First-principles data

LAK on r2SCAN geometries predicts that an In atom (neighbours O at 2.07, 2.13, 2.13, 2.19 and 2.48 Å; nearest metal Ga at 3.09 Å; 4.04 Å from the defect) at an O vacancy holding two H (charge +1; as H2; the missing O was bonded to 1 In, 2 Ga and 1 Zn; nearest metals Ga at 2.1 Å, Ga at 2.3 Å, In at 2.4 Å, Zn at 2.8 Å and Ga at 3.4 Å) in amorphous In-Ga-Zn oxide (In:Ga:Zn = 2:3:1) (remark: a learned potential made the glass; this form is never the stable one in HSE06) has a net s spin on the atom (in its PAW sphere) of 0.003 electrons, a net p spin on the atom (in its PAW sphere) of 0.000 electrons and a net d spin on the atom (in its PAW sphere) of 0.000 electrons.
r2SCAN-D4/SMD//B3LYP-D4 with no outer waters gives the solution-phase exchange [BF(OH)₃]⁻ + HF ⇄ [BF₂(OH)₂]⁻ + H₂O (solvent: water) (remark: not checked against measurements, and ωB97M-V/SMD's mean absolute error on binding constants is 8.1 log units) a log10 of the equilibrium constant at 25 °C of 9.5.
r²SCAN predicts that wz-GaN with a cation-site Yb concentration of 33.3% (stress-free, Ga₃₂Yb₁₆N₄₈ SQS supercell, one configuration, monodomain) (remark: the same calculation in r2SCAN+rVV10 missed its lab check) has a piezoelectric constant d33 of 14.5 pm/V, a piezoelectric constant d31 of -6.0 pm/V, a piezoelectric constant d15 of -4.1 pm/V and a piezoelectric constant d33,f of a clamped film (along c) of 8.05 pm/V.
RPBE ΔSCF on r2SCAN+rVV10 geometries predicts that a surface Pt atom (bonded to 9 Pt, and to C and Mo of the adsorbate; 0.1 Å above the adsorbate-free surface's top heavy atom) beside the adsorbed product of the step Mo(CO)6 → Mo(CO)5* + CO* on bare Pt(111) (coverage 0.94 per nm²) (remark: its lab check passed, but had no case like this; the program warned about the relaxation's electronic state; the product may have lower forms) has a core-level Pt 4f7/2 binding energy (from the Fermi level, calibrated to one measured line) of 71.50 eV and a core-level Pt 4f7/2 binding-energy shift (relative to the substrate's own line) of 0.44 eV.
RPBE-D3//r2SCAN+rVV10 gives HNMe2 adsorbed on hydroxylated anatase TiO2(001), with 4.7 terminal OH per nm² (coverage 0.78 per nm², reacted: C2H8N (with H from the surface, unbound)) (remark: not checked against measurements; the real surface's reconstruction is left out; other products may be lower) a reactive adsorption energy from the gas (negative if exothermic) of -1.36 eV.
PBE0-D3(BJ)/SMD//B3LYP-D4 gives the aqueous cleavage of the W-O bond of WO2(OH)-OWO2OH (a cluster model of WO3) by OH⁻ (no further explicit waters, etchant at 1 mol/L, hydrolysis) (remark: this method missed its lab check; the metal has fewer neighbors than in many solids, so may react far more easily than its film; the metal may hold too few waters; with so few waters the separated reactants lie too high, so the etchant seems too reactive; ωB97M-V's barriers on metals are below measured ones; forms with a further bridge, which can be much lower, were left out) a Gibbs energy barrier at 25 °C (largest rise from the reactants or any minimum reached first) of 23.2 kJ/mol and a log10 of the Eyring rate per bond in s⁻¹ (25 °C, 1 mol/L of etchant) of 8.7.
r²SCAN gives Co migration by the vacancy mechanism in V2N (space group P-31m) (on V's site, paired with a vacancy of V, rich limits set by the pure elements or spontaneous vacancies, ignoring other compounds) (remark: this method missed its lab check; a lower path may be missing; diffusion in real samples may be far faster) an activation energy of diffusion with equilibrium vacancies (V-rich) of 4.96 eV and an activation energy of diffusion with equilibrium vacancies (N-rich) of 3.32 eV.
optB88-vdW//rev-vdW-DF2 gives Si(CH₃)(N(CH₃)₂) on Mo(110) (remark: the same calculation in rev-vdW-DF2 missed its lab check) a formation energy (against CH4(g), SiH4(g), NH3(g) and H2(g)) of -0.24 eV.
ωB97M-V/SMD//B3LYP-D4 gives the aqueous cleavage of the Si-Si bond of Si(OSiH3)(SiH3)(OH)-SiH3 (a cluster model of silicon with oxygen) by F⁻ (associative pathway, 3 additional explicit waters, etchant concentration 1 mol/L) (remark: this method missed its lab check) a Gibbs energy barrier at 25 °C (largest rise from the reactants or any minimum reached first) of 48.5 kJ/mol, a log10 of the Eyring rate per bond in s⁻¹ (25 °C, 1 mol/L of etchant) of 4.3 and a log10 of the second-order Eyring rate constant per bond in L mol⁻¹ s⁻¹ (25 °C, dilute limit) of 4.3.
r2SCAN + T-matrix and Boltzmann transport gives a P-on-O substitution in wurtzite beryllia (space group #186) (defects of charge -1, no scattering by free electrons or holes, mean over crystal directions) (remark: this method missed its lab check on dopants that give free carriers; the defect's scattering is probably a little low; the change in the bonds probably reaches beyond the atoms calculated) a threshold defect concentration (lowering the lattice thermal conductivity at 300 K by 10%) of 7.8e+18 cm⁻³ and a threshold defect concentration (lowering the lattice thermal conductivity at 300 K by 50%) of 9.8e+19 cm⁻³.
B2GP-PLYP-D3(BJ)//ωB97X-D3(BJ) gives gaseous MoO2Cl(OH) (name: chloro(hydroxo)dioxomolybdenum) (remark: not checked against measurements) an adiabatic ionization energy of 11.52 eV, a vertical electron affinity of 0.75 eV, an adiabatic electron affinity of 1.87 eV and an anion vertical detachment energy of 2.56 eV.
r2SCAN+rVV10 predicts that H2Se adsorbed on bare Co(0001) (coverage 1.19 per nm², intact) (remark: this method missed its lab check; a lower site may have been missed; at best metastable, as a reacted form is lower in r2SCAN+rVV10) has an adsorption energy (negative if bound) of -0.73 eV.
HSE06 on r2SCAN geometries predicts that a Zn atom (bonded to 4 O; 3.17 Å from the defect) at an O vacancy holding one H (charge -1; as H on metal; the missing O was bonded to 2 In, 1 Ga and 1 Zn; nearest metals In at 2.0 Å, In at 2.2 Å, Ga at 2.2 Å, Zn at 2.3 Å and Ga at 3.5 Å) in amorphous In-Ga-Zn oxide (In:Ga:Zn = 1:3:2) (remark: such values missed their lab check; a learned potential made the glass; metals trap two of the electrons, and in HSE06 such forms are almost never as stable as charge +1) has a quadrupole coupling C_Q of ⁶⁷Zn of 24.1 MHz.
RPBE gives a single Mo adatom on one layer of pseudomorphic W on Ta(110) (remark: not checked against measurements; the added element's arrangement is assumed) a hopping diffusion barrier in the easiest direction of 0.899 eV.
r2SCAN with HSE06 band edges gives F on O's site in HfSiO4 (space group I41/amd) (with the pure elements as reservoirs) (remark: not checked against measurements) a formation energy with Fermi level in mid gap of 0.43 eV and a most stable charge with Fermi level in mid gap of 1 e.
PBEsol + Boltzmann transport with a constant mean free path gives Mo3Pt2N (space group P4132) (r2SCAN structure) (remark: not checked against measurements) a transverse orbital magnetoresistance Δρ/ρ (averaged over three axes, with field times mean free path at 100 T nm) of 3.9 %, a transverse orbital magnetoresistance Δρ/ρ (averaged over three axes, with field times mean free path at 1000 T nm) of 110 %, a longitudinal orbital magnetoresistance Δρ/ρ (averaged over three axes, with field times mean free path at 100 T nm) of 1.3 % and a longitudinal orbital magnetoresistance Δρ/ρ (averaged over three axes, with field times mean free path at 1000 T nm) of 18 %.
ωB97M-V//ωB97X-D3(BJ) gives formation of a rearranged CH₃CH⁺ ion via e⁻ + C₂H₅ → CH₃CH⁺ + H + 2e⁻ in the gas phase (parent molecule: ethyl radical) (remark: not checked against measurements) a thermochemical threshold energy at 0 K of 11.77 eV.
r2SCAN-D4//ωB97X-D3(BJ) predicts that the gas-phase dissociation GaH2(SiMe3) → GaH2 + SiMe3 (remark: not checked against measurements) has a bond dissociation energy at 0 K of 2.76 eV.
rev-vdW-DF2//r2SCAN+rVV10 predicts that the reaction MoOF4 → MoOF3* + F* at a full inhibitor layer of (dimethylamino)trimethylsilane (bound by SiMe3(NMe2) + H* → SiC3H9* + C2H7N; 2.8 per nm²), less one molecule per cell, on amorphous SiO₂ surface bearing 4.1 OH groups per nm² (1.45 nm² supercell) (remark: not checked against measurements; one patch of a glass that a learned potential made; the slab has a lower form) has a reaction energy (from the separated reactants to the adsorbed products) of -0.52 eV.
LAK with a full core hole on r2SCAN geometries gives an O atom (neighbours Ga at 1.86 Å (which has 4 O), Ga at 1.91 Å (4 O), In at 2.14 Å (5 O)) in amorphous multicomponent oxide with In, Ga and Zn cations in a mole ratio of 1:2:1 (sample 4, generated by quenching, no defect introduced, smeared by 1 eV, energy axis anchored to the peak position measured for ZnO) (remark: such values missed their lab check; a learned potential made the glass) an onset of the O K-edge absorption (where the cross-section reaches 0.25 Mb) of 532.35 eV, a centroid of the O K-edge absorption (over 528 to 548 eV) of 538.47 eV, a peak energy of the O K-edge absorption (1st of 4 peaks) of 534.0 eV, a peak energy of the O K-edge absorption (2nd of 4 peaks) of 536.9 eV, a peak energy of the O K-edge absorption (3rd of 4 peaks) of 539.5 eV and a peak energy of the O K-edge absorption (4th of 4 peaks) of 545.8 eV.
r2SCAN+rVV10 predicts that a free-standing (101) film of 6 cation layers cut from tetragonal (P42/nmc) HfO2 (indexed on a 3.6 × 3.6 × 5.2 Å cell, bare, doped with 2 N for O and 1 O vacancy per 45 Å² cell, dopants in the second cation layer) (remark: this method missed its lab check; the doped film is only metastable; the doped film is only metastable with the dopants in the middle) has a segregation energy from the film's middle (negative if favorable) of -0.548 eV per N.
r2SCAN ΔSCF on HSE06 geometries predicts that an O atom (bonded to 2 Al at 1.82 to 1.83 Å and 1 Ga at 1.90 Å; 0.9 Å into the amorphous Al2SiO5 from the interface at the Ga face (0001) of GaN) in a stack of Al₂SiO₅ film on the GaN(0001) substrate (remark: atoms' shifts narrowly missed their lab check; one small model of the interface) has a core-level O 1s binding-energy shift (relative to the mean line inside the amorphous Al2SiO5) of -0.45 eV.
RPBE//r2SCAN+rVV10 gives the reaction HfCl4 → HfCl3* + Cl* on bare C54-TiSi2(001) (1.57 nm² cell) (remark: not checked against measurements; other bonds change too; the product is barely a minimum; the slab has a lower form) a reaction energy (from the separated reactants to the adsorbed products) of -1.62 eV.
B2GP-PLYP-D3(BJ)//ωB97X-D3(BJ) predicts that the gas-phase dissociative ionization e⁻ + ZnMe(OiPr) → Zn(OiPr)⁺ + CH3 + 2 e⁻ (remark: not checked against measurements) has a thermochemical threshold energy at 0 K of 11.19 eV.